Relaxed structures from a DFT study of interstitial H near the interface of Si3N4 on Si(111)

They can include metastable forms and reference structures, such as a clean host or a free molecule. Learned potentials proposed many of the starting structures, and made any amorphous part.

A periodic cell (H26N83Si172, charge +1), relaxed in r2SCAN:
281
Lattice="11.5491 0 0 0 13.3358 0 -0.9832 0.6514 26.3475" pbc="T T T"
Si 1.612 3.38 0.49
Si 7.42 6.514 0.454
Si 11.106 6.681 0.52
Si 3.631 6.92 0.592
Si 11.222 0.31 0.734
Si 5.278 3.591 0.705
Si 1.787 10.194 0.69
Si 5.69 10.214 0.716
Si 3.494 0.187 0.775
Si 9.314 10.239 0.941
Si 9.34 3.375 1.006
Si 7.493 0.182 1.147
Si 1.637 5.679 1.186
Si 11.312 9.005 1.308
Si 7.469 8.854 1.395
Si 5.451 5.747 1.54
Si 3.691 9.102 1.466
Si 1.574 12.408 1.509
Si 3.485 2.384 1.576
Si 7.257 2.472 1.615
Si 9.291 5.65 1.614
Si 5.466 12.41 1.552
Si 11.325 2.41 1.723
Si 9.433 12.423 1.812
Si 1.672 5.698 3.679
Si 11.325 9.02 3.749
Si 7.447 8.987 3.799
Si 3.639 9.059 3.826
Si 3.558 2.392 3.92
Si 9.349 5.715 3.949
Si 5.513 5.75 3.902
Si 1.632 12.402 3.878
Si 5.487 12.415 3.893
Si 7.386 2.421 3.952
Si 11.307 2.383 4.032
Si 9.425 12.395 4.091
Si 1.696 7.91 4.547
Si 3.567 4.621 4.64
Si 9.392 7.953 4.631
Si 3.574 11.277 4.619
Si 7.42 11.253 4.608
Si 5.484 1.29 4.718
Si 7.415 4.625 4.726
Si 11.317 4.63 4.658
Si 5.525 7.958 4.685
Si 11.332 11.22 4.7
Si 1.671 1.263 4.755
Si 9.33 1.309 4.756
Si 1.695 7.912 6.94
Si -0.254 4.612 7.024
Si 3.588 4.604 7.027
Si 9.378 7.944 6.994
Si 5.516 7.959 7.037
Si -0.233 11.273 7.036
Si 3.593 11.278 6.962
Si 7.413 11.28 6.982
Si 1.679 1.274 7.099
Si 5.512 1.29 7.066
Si 9.338 1.286 7.104
Si 7.442 4.619 7.067
Si 1.692 10.146 7.723
Si 9.351 10.178 7.718
Si -0.235 6.829 7.763
Si 3.605 6.811 7.807
Si 7.436 6.844 7.799
Si 5.498 10.188 7.805
Si -0.263 13.516 7.848
Si 3.611 13.472 7.807
Si 1.654 3.514 7.855
Si 5.529 3.514 7.867
Si 9.359 3.501 7.87
Si 7.405 13.491 7.872
Si 1.692 10.179 10.045
Si 9.351 10.178 10.04
Si -0.23 6.817 10.11
Si 7.418 6.831 10.147
Si 3.633 13.463 10.139
Si 1.647 3.519 10.229
Si 9.347 3.479 10.245
Si 3.629 6.786 10.175
Si 5.498 10.19 10.168
Si -0.256 13.551 10.218
Si 5.568 3.511 10.253
Si 7.4 13.485 10.265
Si -0.251 9.076 10.714
Si 3.61 2.36 10.833
Si 3.56 9.025 10.838
Si 7.446 9.066 10.843
Si 9.357 5.739 10.872
Si 1.693 12.395 10.877
Si 9.371 12.366 10.884
Si 1.685 5.755 11.011
Si -0.279 2.442 11.119
Si 5.55 5.724 11.111
Si 5.474 12.362 11.12
Si 7.445 2.349 11.167
Si -0.275 9.08 13.001
Si 3.604 2.353 13.128
Si 3.48 9.048 13.149
Si 9.357 5.807 13.19
Si 7.399 9.084 13.16
Si 9.381 12.344 13.205
Si 1.673 12.454 13.212
Si 1.78 5.806 13.399
Si 7.469 2.309 13.644
Si -0.296 2.573 13.55
Si 5.596 5.736 13.556
Si 5.405 12.319 13.559
Si 9.365 8.049 13.873
Si -0.198 11.254 13.88
Si 1.663 1.367 14.026
Si 5.436 8.09 14
Si 7.452 11.247 14.029
Si 3.644 4.481 14.087
Si 1.533 8.063 14.07
Si -0.248 5.035 14.195
Si 3.391 11.126 14.17
Si 9.536 1.069 14.286
Si 5.314 1.214 14.335
Si 7.635 4.661 14.338
H 7.639 11.04 15.499
N 9.681 8.225 15.593
N 5.384 8.69 15.627
N 0.15 11.224 15.622
N 1.946 1.459 15.738
N 3.53 3.88 15.693
H 7.1 2.15 15.789
N -0.539 5.873 15.814
N 1.041 8.432 15.797
N 3.002 10.459 15.815
N 9.853 13.59 15.849
N 8.091 4.817 16.038
H 9.376 9.122 15.962
N 4.772 1.233 16.07
H 6.138 8.346 16.219
Si 3.335 2.243 16.312
Si -0.42 7.616 16.303
Si 1.331 10.11 16.314
H 1.533 0.775 16.377
H -0.302 3.166 16.639
Si 9.722 5.01 16.626
Si 4.302 9.573 16.621
Si -0.58 12.403 16.647
N 7.156 2.253 16.803
N 10.277 3.387 16.835
Si 8.769 13.365 17.185
Si 7.104 3.945 17.26
Si 4.027 4.395 17.277
N 7.048 13.015 17.261
Si 5.944 1.155 17.366
N 5.631 4.62 17.52
H 3.223 7.635 17.506
H 8.179 7.847 17.528
H 3.518 12.445 17.576
H 1.993 5.431 17.673
N 5.223 10.572 17.671
N 9.676 11.91 17.655
N 0.651 13.061 17.725
N 3.657 8.51 17.793
N 3.252 2.874 17.895
N 2.933 5.529 18.041
N 10.842 8.156 18.042
N 0.999 10.406 18.019
Si 6.618 11.505 18.025
H 0.316 0.567 18.189
N 9.59 5.802 18.155
Si 9.648 2.718 18.268
N 9.393 1.044 18.423
Si 9.278 7.426 18.386
N 7.857 10.36 18.524
N 3.223 12.168 18.508
N 8.176 3.61 18.639
Si 1.556 11.946 18.7
H 10.168 5.4 18.886
N 5.137 1.434 19.015
Si 0.091 9.339 19.022
H 0.168 3.514 19.134
Si 9.25 11.218 19.124
Si 4.46 11.162 19.162
Si 4.442 8.376 19.293
N -0.587 2.902 19.416
N 6.133 8.117 19.37
H 7.343 1.074 19.543
Si 3.763 2.548 19.45
N 5.895 12.065 19.478
Si 3.086 5.567 19.747
Si 7.352 9.255 19.672
Si 8.706 0.671 19.932
H 1.631 1.741 19.918
N 8.482 7.775 19.986
N 10.351 10.157 20.002
Si 7.796 4.18 20.168
N 3.714 7.121 20.151
Si 5.593 13.584 20.163
N 4.064 4.154 20.28
N 6.609 5.414 20.289
N 1.189 9 20.342
N 4.131 9.817 20.257
N 8.606 12.331 20.304
N 1.504 11.973 20.44
N 2.439 1.966 20.495
N 1.524 6.106 20.54
Si 6.835 7.013 20.465
Si 2.203 7.685 20.805
H 9.097 7.867 20.799
N 9.29 4.525 20.937
Si 10.382 3.159 20.984
N 9.185 1.817 21.15
N 6.783 3.238 21.234
Si 5.512 4.408 21.222
N 7.215 9.937 21.214
Si 1.378 10.489 21.346
N 4.379 12.961 21.263
N 6.583 0.648 21.565
Si 2.775 12.52 21.612
Si 7.746 11.561 21.7
N 0.335 3.918 21.796
Si 10.209 10.102 21.765
Si 0.667 5.573 21.907
Si 7.622 1.958 21.968
Si 3.785 9.669 22.015
N 6.537 7.359 22.141
Si 2.077 1.949 22.208
N 2.742 10.938 22.332
N 2.721 8.275 22.36
Si 9.429 5.029 22.526
N -0.836 6.22 22.529
Si 6.608 8.98 22.54
N 0.166 10.383 22.503
N 9.135 11.178 22.588
Si 5.497 13.141 22.569
N 9.619 8.71 22.769
N 2.429 13.668 22.776
N 5.192 4.99 22.869
N 6.539 11.892 23.004
N 5.08 9.55 23.064
N 0.595 1.904 23.185
N 3.335 2.692 23.248
H 2.583 5.429 23.155
N 8.068 5.528 23.327
N 1.688 5.896 23.3
N 9.949 3.622 23.421
Si 6.459 6.119 23.387
Si 0.092 3.504 23.49
Si 10.401 7.459 23.649
N 7.819 1.901 23.666
Si 2.074 7.526 23.743
Si 8.905 9.951 23.79
Si 3.305 1.073 24.032
Si 4.401 3.85 24
N 4.97 13.907 24.012
N 7.296 9.54 24.078
Si 5.949 10.661 24.069
N 0.434 8.212 24.235
Si 0.193 10.062 24.17
Si 6.365 1.525 24.56
Si 9.122 2.666 24.592
Si 0.591 1.698 24.898
N 5.608 2.984 24.872
N 10.184 10.19 24.896
Si 8.344 5.695 25.017
H 3.884 8.121 24.995
H 2.07 11.195 25.008
N 9.677 6.885 25.15
N 0.642 3.482 25.156
H 6.288 3.659 25.221
N 6.729 6.455 25.154
N 2.979 7.691 25.175
H 0.448 8.007 25.246
H 4.944 12.257 25.216
H 3.378 5.566 25.325
N 1.155 10.859 25.284
N 2.166 0.986 25.384
N 10.353 1.464 25.352
N 3.878 4.69 25.39
H 10.116 11.069 25.394
N 5.054 11.252 25.373
N 8.534 4.034 25.602
H 7.685 13.332 25.603
H 8.155 11.269 25.844
N 7.08 0.765 25.863

A periodic cell (H26N83Si172, charge +1), relaxed in r2SCAN:
281
Lattice="11.5491 0 0 0 13.3358 0 -0.9832 0.6514 26.3475" pbc="T T T"
Si 1.604 3.381 0.501
Si 7.425 6.5 0.454
Si 11.137 6.665 0.483
Si 3.616 6.909 0.574
Si 11.208 0.309 0.733
Si 5.27 3.583 0.703
Si 5.69 10.213 0.72
Si 3.494 0.183 0.777
Si 1.762 10.16 0.785
Si 9.302 10.237 0.931
Si 9.334 3.38 1.006
Si 7.489 0.183 1.145
Si 1.641 5.68 1.192
Si 11.279 8.973 1.294
Si 7.465 8.842 1.394
Si 5.444 5.746 1.527
Si 3.702 9.075 1.482
Si 1.568 12.412 1.505
Si 3.476 2.379 1.582
Si 7.25 2.472 1.612
Si 9.312 5.658 1.605
Si 5.465 12.406 1.555
Si 11.316 2.407 1.728
Si 9.425 12.416 1.812
Si 1.666 5.684 3.676
Si 11.313 9.008 3.745
Si 7.44 8.981 3.798
Si 3.623 9.051 3.842
Si 3.551 2.383 3.925
Si 7.377 2.417 3.95
Si 5.506 5.742 3.892
Si 9.345 5.708 3.942
Si 1.622 12.386 3.883
Si 5.481 12.41 3.896
Si 11.297 2.378 4.035
Si 9.417 12.389 4.091
Si 1.682 7.894 4.55
Si 3.561 4.615 4.641
Si 9.382 7.942 4.633
Si 7.414 11.245 4.611
Si 3.569 11.272 4.624
Si 5.478 1.285 4.722
Si 7.409 4.622 4.722
Si 11.311 4.625 4.662
Si 5.519 7.947 4.683
Si 11.319 11.207 4.7
Si 1.662 1.254 4.754
Si 9.321 1.303 4.757
Si 1.687 7.905 6.944
Si -0.26 4.605 7.027
Si 3.584 4.597 7.028
Si 9.372 7.938 6.996
Si 5.509 7.952 7.036
Si -0.239 11.266 7.038
Si 3.587 11.273 6.968
Si 7.407 11.274 6.985
Si 1.673 1.265 7.1
Si 5.507 1.285 7.07
Si 9.331 1.28 7.105
Si 7.437 4.614 7.064
Si 1.685 10.139 7.726
Si 9.346 10.171 7.721
Si -0.242 6.822 7.767
Si 3.598 6.804 7.808
Si 7.429 6.838 7.8
Si 5.493 10.181 7.807
Si 3.605 13.467 7.81
Si 1.649 3.506 7.854
Si 5.525 3.509 7.869
Si 9.352 3.496 7.872
Si -0.27 13.509 7.85
Si 7.4 13.485 7.876
Si 1.687 10.174 10.049
Si 9.347 10.174 10.043
Si -0.235 6.812 10.114
Si 7.413 6.826 10.149
Si 3.628 13.458 10.142
Si 1.643 3.513 10.23
Si 9.342 3.474 10.248
Si 3.624 6.78 10.176
Si 5.493 10.184 10.171
Si -0.26 13.545 10.22
Si 5.565 3.506 10.255
Si 7.396 13.479 10.27
Si -0.255 9.071 10.719
Si 3.607 2.355 10.836
Si 3.556 9.019 10.841
Si 7.442 9.061 10.846
Si 9.352 5.734 10.876
Si 1.689 12.389 10.881
Si 9.368 12.36 10.89
Si 1.681 5.749 11.013
Si -0.282 2.437 11.121
Si 5.545 5.719 11.114
Si 5.47 12.356 11.123
Si 7.442 2.345 11.172
Si -0.277 9.076 13.006
Si 3.603 2.348 13.131
Si 9.354 5.804 13.194
Si 3.478 9.044 13.153
Si 7.398 9.08 13.164
Si 9.38 12.34 13.211
Si 1.671 12.449 13.216
Si 1.778 5.803 13.402
Si 7.468 2.306 13.649
Si -0.297 2.57 13.553
Si 5.593 5.731 13.559
Si 5.403 12.315 13.563
Si 9.364 8.045 13.879
Si -0.199 11.249 13.888
Si 1.662 1.363 14.029
Si 5.434 8.086 14.003
Si 7.451 11.243 14.032
Si 3.642 4.476 14.09
Si 1.531 8.059 14.075
Si -0.251 5.033 14.199
Si 3.389 11.122 14.175
Si 9.536 1.067 14.29
Si 5.313 1.211 14.339
Si 7.632 4.658 14.342
H 7.638 11.037 15.502
N 9.68 8.223 15.599
N 5.387 8.69 15.628
N 0.151 11.219 15.629
N 1.945 1.452 15.74
N 3.528 3.875 15.695
H 7.096 2.151 15.793
N -0.541 5.873 15.817
N 1.041 8.429 15.801
N 3.004 10.454 15.819
N 9.854 13.588 15.853
N 8.087 4.817 16.041
H 9.371 9.118 15.97
N 4.772 1.23 16.073
H 6.141 8.344 16.219
Si 3.334 2.239 16.316
Si -0.42 7.615 16.311
Si 1.333 10.105 16.322
H 1.532 0.769 16.38
H -0.305 3.169 16.643
Si 9.719 5.011 16.629
Si 4.306 9.571 16.626
Si -0.579 12.401 16.653
N 7.155 2.252 16.807
N 10.273 3.387 16.835
Si 8.77 13.364 17.19
Si 7.101 3.944 17.264
Si 4.023 4.393 17.279
N 7.048 13.014 17.268
Si 5.944 1.153 17.371
N 5.627 4.618 17.52
H 3.229 7.632 17.51
H 8.181 7.852 17.538
H 3.528 12.438 17.574
H 1.99 5.431 17.672
N 5.228 10.57 17.674
N 9.676 11.91 17.659
N 0.654 13.056 17.729
N 3.664 8.506 17.796
N 3.25 2.87 17.898
N 2.93 5.527 18.041
N 1.005 10.4 18.027
Si 6.62 11.505 18.033
N 10.845 8.157 18.05
H 0.322 0.562 18.194
N 9.589 5.804 18.158
Si 9.646 2.72 18.27
N 9.394 1.046 18.425
Si 9.281 7.428 18.395
N 7.858 10.361 18.531
N 3.23 12.165 18.506
N 8.174 3.612 18.643
Si 1.564 11.941 18.702
H 10.166 5.4 18.888
N 5.138 1.433 19.02
Si 0.093 9.339 19.036
H 0.168 3.518 19.133
Si 9.251 11.219 19.13
Si 4.462 11.155 19.167
Si 4.446 8.373 19.299
N -0.588 2.906 19.414
N 6.139 8.118 19.377
H 7.345 1.077 19.549
Si 3.761 2.546 19.454
N 5.895 12.063 19.487
Si 3.081 5.57 19.748
Si 7.356 9.257 19.682
Si 8.709 0.673 19.936
H 1.633 1.726 19.92
N 8.488 7.776 19.996
N 10.352 10.164 20.008
Si 7.796 4.182 20.173
N 3.717 7.117 20.152
Si 5.597 13.584 20.169
N 4.061 4.151 20.279
N 6.607 5.416 20.292
N 4.135 9.814 20.263
N 8.606 12.334 20.307
N 1.186 8.999 20.362
N 1.523 11.968 20.44
N 2.437 1.959 20.498
N 1.525 6.108 20.539
Si 6.84 7.014 20.472
Si 2.21 7.684 20.826
H 9.105 7.869 20.807
N 9.289 4.528 20.941
Si 10.385 3.167 20.984
N 9.188 1.821 21.153
N 6.779 3.237 21.235
Si 5.508 4.409 21.22
N 7.225 9.94 21.223
N 4.381 12.976 21.274
Si 1.383 10.49 21.355
N 6.592 0.645 21.572
Si 2.783 12.512 21.615
Si 7.741 11.57 21.706
N 0.337 3.918 21.792
Si 10.212 10.132 21.775
Si 0.669 5.578 21.91
Si 7.625 1.962 21.969
Si 3.789 9.647 22.027
N 6.548 7.36 22.148
Si 2.068 1.944 22.208
N 2.755 10.931 22.34
N 2.741 8.259 22.375
Si 9.433 5.041 22.53
N -0.833 6.22 22.534
N 0.161 10.473 22.506
Si 6.625 8.98 22.553
N 9.127 11.199 22.601
Si 5.499 13.146 22.578
N 9.649 8.738 22.801
N 2.415 13.655 22.783
N 5.183 4.992 22.867
N 6.533 11.894 23.016
H 2.621 5.499 23.089
N 5.095 9.545 23.068
N 0.594 1.912 23.193
N 3.328 2.683 23.249
N 8.058 5.511 23.325
N 1.701 5.891 23.293
N 9.957 3.633 23.429
Si 6.458 6.114 23.385
Si 0.1 3.52 23.49
N 7.82 1.908 23.668
Si 10.487 7.476 23.671
Si 2.004 7.547 23.772
Si 8.917 9.973 23.806
Si 3.301 1.069 24.028
Si 4.388 3.852 23.995
N 4.968 13.915 24.021
N 7.307 9.55 24.094
Si 0.165 9.914 24.114
Si 5.947 10.657 24.075
N 0.449 8.217 24.165
Si 6.363 1.542 24.561
Si 9.121 2.677 24.591
Si 0.582 1.712 24.902
N 5.616 3.007 24.866
N 10.218 10.25 24.901
H 1.312 11.822 24.882
Si 8.35 5.702 25.007
H 3.951 7.872 24.981
N 9.684 6.877 25.14
H 2.231 10.523 25.134
N 0.646 3.484 25.166
H 6.309 3.685 25.184
N 6.727 6.452 25.153
N 2.966 7.723 25.178
N 1.263 10.849 25.211
H 4.928 12.252 25.218
H 3.161 5.41 25.34
H 10.176 11.159 25.347
N 2.145 0.95 25.381
N 10.351 1.464 25.355
N 3.838 4.662 25.39
N 5.033 11.247 25.373
N 8.532 4.038 25.605
H 7.673 13.336 25.595
H 8.15 11.27 25.836
N 7.076 0.773 25.863

A periodic cell (H26N83Si172, charge -1), relaxed in r2SCAN:
281
Lattice="11.5491 0 0 0 13.3358 0 -0.9832 0.6514 26.3475" pbc="T T T"
Si 7.437 6.521 0.45
Si 11.136 6.675 0.392
Si 1.619 3.426 0.489
Si 3.612 6.944 0.561
Si 1.838 10.207 0.643
Si 11.223 0.314 0.734
Si 5.279 3.614 0.708
Si 5.732 10.213 0.721
Si 3.503 0.204 0.779
Si 9.457 10.182 0.933
Si 9.344 3.381 0.996
Si 7.508 0.178 1.155
Si 1.627 5.744 1.185
Si 0.005 8.851 1.409
Si 7.54 8.877 1.374
Si 3.728 9.122 1.435
Si 5.445 5.782 1.515
Si 1.584 12.409 1.482
Si 5.479 12.412 1.544
Si 3.485 2.401 1.568
Si 7.264 2.473 1.598
Si 9.333 5.658 1.563
Si 11.335 2.419 1.707
Si 9.446 12.383 1.79
H 1.169 7.832 1.978
Si 1.676 5.7 3.663
Si 7.453 8.995 3.778
Si 3.628 9.062 3.797
Si 11.313 9.088 3.812
Si 3.561 2.406 3.913
Si 7.389 2.444 3.936
Si 9.371 5.742 3.909
Si 5.512 5.764 3.88
Si 1.628 12.408 3.861
Si 5.487 12.422 3.884
Si 11.306 2.395 4.016
Si 9.421 12.417 4.072
Si 1.683 7.917 4.53
Si 3.567 4.634 4.638
Si 11.325 4.641 4.647
Si 9.395 7.977 4.636
Si 3.571 11.28 4.602
Si 7.425 11.26 4.593
Si 1.673 1.271 4.737
Si 5.489 1.303 4.703
Si 9.328 1.325 4.74
Si 7.43 4.655 4.696
Si 5.522 7.974 4.663
Si 11.319 11.266 4.734
Si 1.705 7.921 6.923
Si 3.594 11.286 6.948
Si -0.252 4.622 7.012
Si 3.598 4.615 7.021
Si 7.448 4.633 7.044
Si 9.378 7.947 6.993
Si 5.519 7.966 7.019
Si 7.417 11.288 6.968
Si 1.681 1.286 7.085
Si 5.516 1.301 7.053
Si 9.34 1.299 7.091
Si -0.229 11.304 7.058
Si 1.694 10.154 7.719
Si 9.355 10.186 7.712
Si 1.659 3.526 7.844
Si -0.227 6.839 7.755
Si 3.608 6.823 7.804
Si 7.435 6.852 7.797
Si 5.5 10.196 7.793
Si 3.613 13.48 7.793
Si -0.261 0.205 7.859
Si 5.539 3.524 7.858
Si 9.361 3.514 7.861
Si 7.409 13.499 7.861
Si 1.694 10.188 10.039
Si 9.351 10.186 10.033
Si -0.229 6.824 10.102
Si 7.415 6.835 10.143
Si 3.634 13.471 10.127
Si 1.648 3.528 10.221
Si 5.574 3.518 10.245
Si 9.347 3.488 10.239
Si 3.632 6.792 10.171
Si 5.498 10.196 10.157
Si -0.254 13.568 10.223
Si 7.402 13.492 10.256
Si -0.25 9.084 10.711
Si 3.612 2.367 10.827
Si 3.561 9.032 10.836
Si 7.446 9.072 10.839
Si 9.358 5.748 10.872
Si 1.694 12.403 10.874
Si 9.373 12.374 10.882
Si 1.685 5.763 11.008
Si -0.278 2.457 11.123
Si 5.551 5.729 11.113
Si 5.475 12.368 11.111
Si 7.448 2.356 11.164
Si -0.275 9.087 12.997
Si 3.602 2.356 13.122
Si 3.479 9.051 13.148
Si 9.357 5.812 13.19
Si 7.399 9.087 13.156
Si 9.381 12.35 13.203
Si 1.673 12.457 13.209
Si 1.774 5.811 13.398
Si 7.469 2.313 13.641
Si -0.298 2.582 13.554
Si 5.595 5.737 13.557
Si 5.403 12.323 13.552
Si 9.366 8.055 13.873
Si -0.198 11.259 13.883
Si 1.661 1.369 14.024
Si 5.436 8.093 14.001
Si 7.452 11.252 14.023
Si 3.64 4.483 14.084
Si 1.53 8.068 14.073
Si -0.253 5.042 14.206
Si 3.389 11.128 14.171
Si 9.536 1.073 14.29
Si 5.312 1.218 14.332
Si 7.637 4.664 14.341
H 7.636 11.044 15.493
N 9.681 8.231 15.591
N 5.386 8.699 15.624
N 0.15 11.228 15.623
N 1.944 1.454 15.736
N 3.522 3.878 15.686
H 7.088 2.149 15.784
N -0.544 5.878 15.824
N 1.038 8.436 15.797
N 3 10.46 15.813
N 9.85 13.591 15.851
N 8.094 4.814 16.039
H 9.364 9.12 15.969
N 4.77 1.234 16.064
H 6.139 8.356 16.218
Si 3.332 2.242 16.309
Si -0.424 7.622 16.313
Si 1.329 10.112 16.321
H 1.528 0.773 16.377
Si 9.722 5.01 16.643
Si 4.301 9.575 16.625
H -0.3 3.172 16.662
Si -0.583 12.402 16.654
N 7.15 2.25 16.797
N 10.276 3.386 16.847
Si 8.763 13.362 17.186
Si 7.101 3.942 17.257
Si 4.02 4.396 17.272
N 7.042 13.012 17.254
Si 5.939 1.152 17.367
N 5.627 4.62 17.496
H 3.225 7.631 17.504
H 8.196 7.854 17.534
H 3.516 12.429 17.568
H 1.987 5.427 17.662
N 5.219 10.574 17.669
N 9.668 11.907 17.652
N 0.648 13.06 17.729
N 3.657 8.508 17.788
N 3.248 2.875 17.888
N 2.928 5.531 18.027
N 10.844 8.158 18.044
N 0.995 10.406 18.019
Si 6.613 11.505 18.027
H 0.307 0.56 18.2
N 9.585 5.803 18.168
Si 9.643 2.713 18.28
N 9.382 1.04 18.424
Si 9.283 7.429 18.407
N 7.85 10.358 18.52
N 3.221 12.163 18.502
N 8.167 3.608 18.635
Si 1.555 11.941 18.709
H 10.072 5.362 18.941
N 5.128 1.434 19.007
Si 0.09 9.341 19.037
Si 9.245 11.213 19.127
H 0.155 3.506 19.157
Si 4.455 11.158 19.171
Si 4.439 8.376 19.296
Si 3.753 2.551 19.449
N -0.599 2.887 19.427
N 6.132 8.111 19.359
H 7.331 1.068 19.532
N 5.887 12.071 19.47
Si 3.072 5.574 19.739
Si 7.345 9.253 19.672
Si 8.69 0.665 19.935
H 1.642 1.69 19.919
N 8.48 7.777 19.995
N 10.348 10.161 19.996
N 3.711 7.118 20.14
Si 7.784 4.175 20.169
Si 5.583 13.585 20.164
N 4.057 4.156 20.263
N 6.599 5.413 20.278
N 1.188 9 20.348
N 4.132 9.814 20.257
N 8.592 12.327 20.299
N 1.507 11.97 20.44
N 2.437 1.97 20.49
N 1.519 6.106 20.52
Si 6.828 7.011 20.465
Si 2.204 7.684 20.824
H 9.08 7.885 20.822
N 9.279 4.515 20.924
Si 10.375 3.152 21.004
N 9.168 1.811 21.148
N 6.766 3.235 21.226
Si 5.499 4.411 21.218
N 7.198 9.938 21.206
N 4.372 12.957 21.258
Si 1.363 10.489 21.37
N 6.57 0.654 21.559
Si 2.771 12.511 21.619
Si 7.741 11.55 21.706
N 0.336 3.908 21.776
Si 10.214 10.11 21.778
Si 0.656 5.571 21.89
Si 7.608 1.959 21.969
Si 3.773 9.644 22.032
N 6.527 7.357 22.134
Si 2.069 1.956 22.207
N 2.746 10.932 22.33
N 2.738 8.252 22.366
Si 9.418 5.037 22.515
N 10.698 6.21 22.489
Si 6.606 8.977 22.544
N 0.15 10.442 22.511
N 9.122 11.178 22.59
Si 5.49 13.14 22.567
N 9.605 8.706 22.732
N 2.425 13.672 22.77
N 5.169 4.994 22.857
N 6.533 11.893 22.998
H 2.595 5.468 23.095
N 5.083 9.554 23.063
N 0.597 1.918 23.188
N 3.332 2.694 23.238
N 8.03 5.479 23.299
N 1.68 5.881 23.27
N 9.951 3.615 23.394
Si 6.445 6.112 23.382
Si 0.102 3.527 23.488
Si 10.479 7.48 23.622
N 7.815 1.9 23.662
Si 1.977 7.539 23.766
Si 8.912 9.932 23.788
Si 3.299 1.077 24.029
Si 4.386 3.856 23.997
N 4.965 13.913 24.005
N 0.428 8.204 24.101
N 7.294 9.537 24.072
Si 5.953 10.659 24.072
Si 0.199 9.945 24.174
Si 6.361 1.53 24.561
Si 9.126 2.668 24.584
Si 0.586 1.714 24.902
N 5.607 2.993 24.855
N 10.182 10.131 24.886
H 2.032 11.222 24.918
Si 8.342 5.691 24.983
H 3.911 7.965 24.953
N 6.723 6.451 25.139
N 9.666 6.848 25.067
N 0.636 3.492 25.157
H 6.286 3.669 25.204
N 2.966 7.654 25.159
N 1.152 10.842 25.242
H 4.958 12.262 25.219
N 10.35 1.473 25.348
H 3.341 5.554 25.319
N 2.168 1.002 25.384
N 3.865 4.689 25.387
N 5.063 11.258 25.372
H 10.13 10.965 25.452
N 8.532 4.03 25.588
H 7.655 13.312 25.603
N 7.072 0.764 25.861
H 8.168 11.281 25.862
